First-principles data

compound; space group; system; method; result
YAlF₆; R-3, #148; temperature: 300, grain: 20; r2SCAN; lattice thermal conductivity along [001] at 300 K obtained by solving the BTE with r2SCAN force constants 2.45 W/(m·K)
Tl₃Au₅S₄; R-3m, #166; -; r2SCAN; magnetic moment 0.00 Bohr magnetons per atom
NaSr2SbO; P4/mmm; carriers: both; HSE06; "HSE06 minimum same-k energy spacing from the lowest conduction band to the next near the conduction band minimum (up to 5 eV) 1.41 eV; HSE06 hole effective mass along the lightest direction 0.09 m_e; HSE06-calculated hole mass mh along the highest-mass direction 0.53 m_e; assured HSE06 hole DOS effective mass 0.26 m_e; p-type Fermi surface complexity factor calculated with the HSE06 hybrid functional 1.5; assured Nv*K* for holes (HSE06) 1.5"
Rh3Ge2; Pnma; -; r2SCAN; "density 9.94 g/cm3; decomposition energy ΔEd (compound minus competing phases) 112 meV atom⁻¹; E_coh 5.22 eV atom⁻¹; DOS at the Fermi level 0.55 per eV per atom"